DFT results

Task: estimate the AM05 result for Sb substituting for Pb (site 6 of 6) in Pb6SSe3Te2 (space group P3m1) (1 in 18).
Answer: calculated width of the largest electronic gap close to E$_{F}$ 0.356 eV and calculated occupied-unoccupied gap 0.000 eV

Q: What does DFT (LDA) give for the (100) surface of tetragonal Na$_{3}$BiO$_{4}$ (space group I-42m, #121) (film thickness 5.2 Å)?
A: The CBM depth below vacuum is 4.09 eV.

Q: What does DFT-PBEsol give for rhombohedral ScInGaAlS$_{6}$ (space group R3, #146) (remark: doubtful: it includes the strain energy of another functional's geometry)?
A: The formation energy per atom is -1.00 eV atom⁻¹.

Task: estimate the DFT (LDA) result for the (001) surface of diamond cubic Si (space group Fd-3m) (9.6 Å film, hydrogen-capped).
Answer: CBM depth below vacuum 4.02 eV